DFT results

With r²SCAN+D3(BJ)-ATM, we obtain for monoclinic O2SSeSnSr2 (Cm, monoclinic) a mean electron mass of 0.33 m_e.

With PET-OMat-S (machine-learned potential), we obtain for Pt3Ni2Ag (P4/mmm) an energy of formation of -0.05 eV/atom.